rev-vdW-DF2 run on SnSiS3 [R3c] (remark: doubtful: the cell and its end members may not have kept one structure) finished: energy of mixing from Si2S3 and Sn2S3 in the R-3 structure = -92.18 meV/atom